SevenNet-0 (machine-learned potential) predicts that anti-rutile dititanium nitride (remark: without LO-TO splitting) has a highest phonon wavenumber at q = 0 (without LO–TO splitting) of 519 cm-1.

PET-OMAD-S (machine-learned potential) gives Cd2SnPbPBi3 (space group P1) (cell parameters taken from Cd2SnPbPSb3) (remark: doubtful: the cells may differ in a second way, such as a distortion that only some of them made, so their differences needn't come from the stated change; without LO-TO splitting) a highest phonon wavenumber at q = 0 (without LO–TO splitting) of 325 cm-1.

HSE12s gives Sc3Se2S (space group Immm) (+2% uniaxial strain along [001]) (remark: without LO-TO splitting) a highest phonon wavenumber at q = 0 (without LO–TO splitting) of 386 cm-1.

PET-MAD-S 1.6 (machine-learned potential) predicts that distrontium cuprate (Sr2CuO3) (space group Immm) (uniaxial strain ∥ [001]: +2%) (remark: without LO-TO splitting) has a highest phonon wavenumber at q = 0 (without LO–TO splitting) of 539 cm-1.

GGA-PBEsol gives NiNb3 (space group Pm-3n) (remark: without LO-TO splitting) a highest phonon wavenumber at q = 0 (without LO–TO splitting) of 276 cm-1.

SevenNet-l3i5 (machine-learned potential) predicts that In3MgBa2 (space group Cm) ((001)-plane biaxial strain: -0.75%) (remark: without LO-TO splitting) has a highest phonon wavenumber at q = 0 (without LO–TO splitting) of 188 cm-1.

MACE-MPA-0 (machine-learned potential) predicts that SrCoGa (space group P4/nmm) (remark: without LO-TO splitting) has a highest phonon wavenumber at q = 0 (without LO–TO splitting) of 236 cm-1.

HSE predicts that GaInPSb (space group P21/m) (cell parameters taken from InAlPSb) (remark: without LO-TO splitting) has a highest phonon wavenumber at q = 0 (without LO–TO splitting) of 331 cm-1.

HSE predicts that Pd2HfMg (space group Fm-3m) (+3% biaxial strain parallel to (111), zero out-of-plane strain) (remark: without LO-TO splitting) has a highest phonon wavenumber at q = 0 (without LO–TO splitting) of 249 cm-1.

HSE predicts that CoTa5 (space group Cmmm) (remark: without LO-TO splitting) has a highest phonon wavenumber at q = 0 (without LO–TO splitting) of 212 cm-1.

HSE predicts that Li2K2SeTe (space group P4mm) (uniaxial ε_[110] = +2.4%, ε⊥ = 0) (remark: without LO-TO splitting) has a highest phonon wavenumber at q = 0 (without LO–TO splitting) of 342 cm-1.

MACE-MPA-0 (machine-learned potential) gives titanium orthosilicate (TiSiO4) (space group I-4) (remark: without LO-TO splitting) a highest phonon wavenumber at q = 0 (without LO–TO splitting) of 964 cm-1.

HSE06+D3 predicts that Cd2Ga2S5 (space group P-3m1) (on the lattice of Mg2Ga2S5) (remark: without LO-TO splitting) has a highest phonon wavenumber at q = 0 (without LO–TO splitting) of 479 cm-1.

r²SCAN predicts that GaNbO4 (space group P2/c) (remark: without LO-TO splitting) has a highest phonon wavenumber at q = 0 (without LO–TO splitting) of 826 cm-1.

SevenNet-0 (machine-learned potential) predicts that Cr2Ge2STe3 (space group R3m) (remark: doubtful: it relaxed to a cell whose proportions differ from the given one's by over 8%; without LO-TO splitting) has a highest phonon wavenumber at q = 0 (without LO–TO splitting) of 218 cm-1.

r²SCAN gives FeV3 (space group Pm-3n) ((001)-plane biaxial strain: -1.5%) (remark: without LO-TO splitting) a highest phonon wavenumber at q = 0 (without LO–TO splitting) of 379 cm-1.

HSE predicts that Zn4RhNi (space group I4/mmm) (remark: without LO-TO splitting) has a highest phonon wavenumber at q = 0 (without LO–TO splitting) of 288 cm-1.

r²SCAN predicts that Sn2CuNiCo (space group P3m1) (cell parameters taken from CoNiCuAl2) (remark: without LO-TO splitting) has a highest phonon wavenumber at q = 0 (without LO–TO splitting) of 370 cm-1.

PET-OMAD-S (machine-learned potential) gives ZnAgAu2 (space group P4/mmm) (remark: without LO-TO splitting) a highest phonon wavenumber at q = 0 (without LO–TO splitting) of 179 cm-1.

optPBE-vdW predicts that Sr2GeI6 (space group R-3m) (remark: without LO-TO splitting) has a highest phonon wavenumber at q = 0 (without LO–TO splitting) of 163 cm-1.

r²SCAN predicts that LiTaIrAl (space group F-43m) (+4.5% biaxial strain in the (001) plane) (remark: without LO-TO splitting) has a highest phonon wavenumber at q = 0 (without LO–TO splitting) of 447 cm-1.

r²SCAN predicts that PdK2Se2 (space group Immm) (remark: without LO-TO splitting) has a highest phonon wavenumber at q = 0 (without LO–TO splitting) of 230 cm-1.

r²SCAN gives TaRbSCl4 (space group C2) ((010)-plane biaxial strain: -1%) (remark: without LO-TO splitting) a highest phonon wavenumber at q = 0 (without LO–TO splitting) of 501 cm-1.

r²SCAN predicts that LaAuSb2 (space group P4/nmm) (remark: without LO-TO splitting) has a highest phonon wavenumber at q = 0 (without LO–TO splitting) of 151 cm-1.

r²SCAN gives Al5InAs3P3 (space group P3m1) ((0001)-plane biaxial strain: -2%) (remark: without LO-TO splitting) a highest phonon wavenumber at q = 0 (without LO–TO splitting) of 473 cm-1.

r²SCAN predicts that BiSrBS4 (space group C2/m) (+2.4% biaxial strain parallel to (100), zero out-of-plane strain) (remark: without LO-TO splitting) has a highest phonon wavenumber at q = 0 (without LO–TO splitting) of 891 cm-1.

PET-OMAD-S (machine-learned potential) predicts that BaAl2Te4 (space group Cccm) (remark: without LO-TO splitting) has a highest phonon wavenumber at q = 0 (without LO–TO splitting) of 348 cm-1.

r²SCAN predicts that strontium hafnate (SrHfO3) (space group Imma) (remark: without LO-TO splitting) has a highest phonon wavenumber at q = 0 (without LO–TO splitting) of 823 cm-1.

CAM-B3LYP gives Ca2AgAuO4 (space group C2/m) (remark: without LO-TO splitting) a highest phonon wavenumber at q = 0 (without LO–TO splitting) of 601 cm-1.

SevenNet-l3i5 (machine-learned potential) predicts that CuAu2Pt3 (space group P-3m1) (uniaxial ε_[1-100] = -1.5%, ε⊥ = 0) (remark: without LO-TO splitting) has a highest phonon wavenumber at q = 0 (without LO–TO splitting) of 230 cm-1.

PET-MAD-S 1.6 (machine-learned potential) gives RhCsS2 (space group R-3m) (remark: without LO-TO splitting) a highest phonon wavenumber at q = 0 (without LO–TO splitting) of 316 cm-1.

HISS predicts that Sc2YAl2N5 (space group R3m) (+3% biaxial strain in the (0001) plane) (remark: without LO-TO splitting) has a highest phonon wavenumber at q = 0 (without LO–TO splitting) of 730 cm-1.